DFT results

Task: estimate the DFT-PBE result for a slab model of the (110) surface of FeNi (thickness ≈ 9 Å, indexed as {100} in the underlying cubic cell, Ru substituted for the outermost Fe).
Answer: spin polarisation of the electronic states near the Fermi level -3.06 % and maximum spin magnetic moment on a single atom 2.598 μB

Q: What does DFT-PBEsol give for a (0001)-oriented corundum O₃V₂ surface in R3̄c (4.7 Å thick film) (remark: doubtful)?
A: The spin polarisation of the electronic states near the Fermi level is 53.55 % and the maximum spin magnetic moment on a single atom is 1.304 μB.

Task: estimate the DFT-PBEsol result for Co₄LaZn in P6̄m2.
Answer: spin polarisation of the electronic states near the Fermi level -62.74 % and maximum spin magnetic moment on a single atom 1.391 μB

Q: What does DFT-PBE give for full-Heusler Co₂SnTi (remark: doubtful: the average over energy may be far from the value at the Fermi level itself, and can even change the other way)?
A: The spin polarisation of the electronic states near the Fermi level is 78.02 %.

Q: What does DFT-PBE give for a (101̄0)-oriented NiAs-type CrSb surface in P6₃/mmc (7.0 Å thick film) (remark: doubtful: a reported test of magnetic order or of stability may not show what is said of it)?
A: The spin polarisation of the electronic states near the Fermi level is 61.65 %.

Task: estimate the DFT-PBEsol result for N replacing O (N_O) (site 1 of 3) in CoMg₄O₅ in R3̄m (6.67% N doping) (remark: doubtful).
Answer: spin polarisation of the electronic states near the Fermi level -39.23 %

Q: What does PW91 give for a (112̄0)-oriented CoCu surface in P6̄m2 (3.7 Å thick film) (remark: doubtful)?
A: The spin polarisation of the electronic states near the Fermi level is -63.14 %.

Task: estimate the DFT-PBEsol result for a (1 0 0)-oriented As₂BaMnNb surface in I4̄m2 (6.0 Å thick film) (remark: doubtful).
Answer: spin polarisation of the electronic states near the Fermi level -32.26 %

Q: What does DFT-PBE give for a slab model of the (110) surface of Al₂CoCu (slab thickness of about 10 Å) (remark: doubtful)?
A: The spin polarisation of the electronic states near the Fermi level is -16.10 %.

Q: What does DFT-PBE give for Co₃Ge₂Nb₂SiTa in Amm2?
A: The spin polarisation of the electronic states near the Fermi level is -3.37 % and the maximum spin magnetic moment on a single atom is 0.429 μB.

Task: estimate the LDA (VWN) result for a (1 1 0)-oriented L10 FePt surface in P4/mmm (11.4 Å thick film) (remark: doubtful).
Answer: spin polarisation of the electronic states near the Fermi level -55.28 %

Task: estimate the DFT-PBEsol result for vanadium replacing Cr in CrMnSb₂ in Pnnm (25% V doping) (remark: doubtful: the average over energy may be far from the value at the Fermi level itself, and can even change the other way).
Answer: spin polarisation of the electronic states near the Fermi level 2.73 %

Q: What does optB86b-vdW give for a (111) film of Au3Cu (about 9 Å thick, with Ni for the outermost Au)?
A: The spin polarisation of the electronic states near the Fermi level is -66.13 % and the maximum spin magnetic moment on a single atom is 0.573 μB.

Q: What does DFT-PBEsol give for Sn replacing Si (Sn_Si) in Heusler Co₂MnSi in Fm3̄m (1 out of 8) (remark: doubtful: the average over energy may be far from the value at the Fermi level itself, and can even change the other way)?
A: The spin polarisation of the electronic states near the Fermi level is 56.27 %.

Task: estimate the DFT-PBEsol result for the (110) surface of FeCoB in Fmmm (7.1 Å film).
Answer: spin polarisation of the electronic states near the Fermi level -33.83 % and maximum spin magnetic moment on a single atom 2.667 μB

Q: What does DFT (LDA) give for a (0 1 0)-oriented MnPd₄Zn surface in P2₁/m (6.2 Å thick film) (remark: not the ground state; doubtful)?
A: The spin polarisation of the electronic states near the Fermi level is -5.88 %.